Calculated properties

a-InGaZnO4 (low density, 5.53 g/cc), Zn atom (neighbours O at 1.98, 2.03 and 2.09 Å; H at 1.71 Å; nearest metal Zn at 3.02 Å; 1.71 Å from the defect) at an O vacancy holding one H (charge -1; as H on metal; the missing O was bonded to 1 In, 1 Ga and 1 Zn; nearest metals Zn at 1.8 Å, In at 2.4 Å, Ga at 2.8 Å, In at 2.9 Å and Zn at 3.0 Å) by LAK ΔSCF on r²SCAN geometries (remark: not checked against measurements; a learned potential made the glass; metals trap two of the electrons, and in HSE06 such forms are almost never as stable as charge +1; includes a lasting rearrangement of the glass; without the cell's charged background, about 0.2 eV higher per unit of positive charge) => Zn 2p core-level shift (CLS) from the mean Zn binding energy in the pristine film 0.40 eV